Q: What does RPBE give for an isolated Zn adatom at a close-packed step edge of Au(100) (remark: the same calculation in r2SCAN+rVV10 missed its lab check on barriers)?
A: The diffusion barrier for hops on the terrace above the step is 0.490 eV, the Ea for hopping along the step foot is 0.404 eV, the E_hop for descent over the step (from the upper edge) is 0.529 eV, the excess energy of the hop-down transition state over the terrace-hop transition state is 0.057 eV, the step-descent barrier by exchange, from the upper step edge is 0.352 eV and the excess energy of the exchange-descent transition state over the terrace-diffusion transition state is -0.120 eV.

Q: What does RPBE give for a lone Sb adatom at a square-microfaceted A step on Ni(111) (remark: the same calculation in r2SCAN+rVV10 missed its lab check on barriers)?
A: The diffusion barrier for hops on the terrace above the step is 0.086 eV, the Ea for hopping along the step foot is 0.361 eV, the E_hop for descent over the step (from the upper edge) is 0.551 eV, the excess energy of the hop-down transition state over the terrace-hop transition state is 0.499 eV, the step-descent barrier by exchange, from the upper step edge is 0.336 eV and the excess energy of the exchange-descent transition state over the terrace-diffusion transition state is 0.284 eV.

Task: estimate the RPBE result for a lone In adatom at a square-microfaceted A step on Al(111) (remark: the same calculation in r2SCAN+rVV10 missed its lab check on barriers).
Answer: diffusion barrier for hops on the terrace above the step 0.021 eV, Ea for hopping along the step foot 0.166 eV, E_hop for descent over the step (from the upper edge) 0.136 eV, excess energy of the hop-down transition state over the terrace-hop transition state 0.082 eV, step-descent barrier by exchange, from the upper step edge 0.261 eV and excess energy of the exchange-descent transition state over the terrace-diffusion transition state 0.207 eV

Task: estimate the RPBE result for an isolated Ta adatom at a close-packed step edge of Rh(100) (remark: the same calculation in r2SCAN+rVV10 missed its lab check on barriers).
Answer: diffusion barrier for hops on the terrace above the step 1.320 eV, Ea for hopping along the step foot 0.832 eV, E_hop for descent over the step (from the upper edge) 1.887 eV, excess energy of the hop-down transition state over the terrace-hop transition state 0.857 eV, step-descent barrier by exchange, from the upper step edge 0.617 eV and excess energy of the exchange-descent transition state over the terrace-diffusion transition state -0.413 eV

Task: estimate the GGA-PBEsol result for a lone Zn adatom at a square-microfaceted A step on Re(0001) (remark: the same calculation in r2SCAN+rVV10 missed its lab check on barriers).
Answer: diffusion barrier for hops on the terrace above the step 0.112 eV, Ea for hopping along the step foot 0.512 eV, E_hop for descent over the step (from the upper edge) 0.272 eV, excess energy of the hop-down transition state over the terrace-hop transition state 0.154 eV, step-descent barrier by exchange, from the upper step edge 0.871 eV and excess energy of the exchange-descent transition state over the terrace-diffusion transition state 0.753 eV